Calculated properties

r2SCAN gives an arsenic-for-germanium substitution (5-fold site) in La3Pd4Ge4 [C2/m] (substitution level 1/12) an energy of substitution of -0.49 eV.

r2SCAN gives a germanium-for-antimony substitution (site 2 of 3) in Ba2Rh3PdSb4 [C222] (substitution level 1/12) a lattice constant a of 6.643 Å, a b of 6.680 Å, a c-axis lattice parameter of 10.48 Å, an average distance from the dopant site to its 4 nearest neighbors of 2.567 Å and a relative variation of the volume per atom of -1.111 %.

PBEsol gives HfZrAsP [P-3m1] a N(E) within ~0.4 eV of EF of 0.258 states/eV per atom.

PBEsol gives the (110) surface of AuAgIn [I4mm] (9.0 Å film) a calculated bandgap of 0.00 eV.